Calculated properties

Crystal & Symmetry & Case & Functional & Remark & Surface energy γ [J/m^2] \\
\hline
intermetallic Ti$_2$Pt$_2$Pd & P4/mbm, tetragonal & (100)-oriented surface, d$_{slab}$ = 10.9 Å & HSE06 & doubtful: it includes the strain energy of another functional's geometry & 2.4 \\
intermetallic Y$_2$ZnAl & P4/mmm, tetragonal & (110)-oriented surface, d$_{slab}$ = 7.5 Å & r2SCAN & - & 1.2 \\
RuRh2 & I4/mmm & (001) surface, 11.3 Å film & PET-OMAD-S (machine-learned potential) & - & 2.4 \\
titanium iron silicide (TiFe$_2$Si) & Fm$\bar{3}$m, cubic & (110)-oriented surface, d$_{slab}$ = 8.0 Å & r2SCAN+rVV10 & - & 3.3 \\
InGa4As2Sb3 & R3m & (11-20) surface, 8.5 Å film & LDA & doubtful: it includes the strain energy of another functional's geometry & 0.6 \\
intermetallic LaPdSn$_2$ & Cmcm, orthorhombic & (001)-oriented surface, d$_{slab}$ = 9.3 Å & PET-OMAD-S (machine-learned potential) & - & 0.7 \\
rhodium palladium arsenide (RhPdAs) & P$\bar{6}$2m, hexagonal & (10$\bar{1}$0)-oriented surface, d$_{slab}$ = 22.3 Å & mBEEF & doubtful: it includes the strain energy of another functional's geometry & 1.3 \\
ZrGaSe & P4/nmm & (100) surface, 3.7 Å film & PBEsol & - & 0.9 \\
Cd$_3$Mg$_2$S$_2$Se$_3$ & Cm, monoclinic & (010)-oriented surface, d$_{slab}$ = 6.3 Å & r2SCAN & - & 0.5 \\
scandium palladium germanide (ScPd$_7$Ge$_2$) & I4/mmm, tetragonal & (100)-oriented surface, d$_{slab}$ = 8.0 Å & r2SCAN+SOC & doubtful: it includes the strain energy of another functional's geometry & 1.5 \\
intermetallic TaWMo$_2$ & Imm2, orthorhombic & (010)-oriented surface, d$_{slab}$ = 6.7 Å & SevenNet-l3i5 (machine-learned potential) & - & 2.7 \\
magnesium lead sulfide (MgPbS$_2$) & R$\bar{3}$m, rhombohedral & (11$\bar{2}$0)-oriented surface, d$_{slab}$ = 9.7 Å & r2SCAN & - & 0.6 \\
intermetallic Rh$_8$Pd & I4/mmm, tetragonal & (100)-oriented surface, d$_{slab}$ = 8.0 Å & WC & doubtful: it includes the strain energy of another functional's geometry & 2.9 \\
intermetallic Mg$_2$ScZn & P4mm, tetragonal & (110)-oriented surface, d$_{slab}$ = 8.9 Å & MACE-MPA-0 (machine-learned potential) & - & 0.9 \\
titanium molybdenum silicide (Ti$_2$Mo$_3$Si$_4$) & P2$_1$/c, monoclinic & (100)-oriented surface, d$_{slab}$ = 12.3 Å & PBEsol & - & 2.1 \\
KAuI4 & P21/c & (001) surface, 20.3 Å film & PBEsol & - & 0.1 \\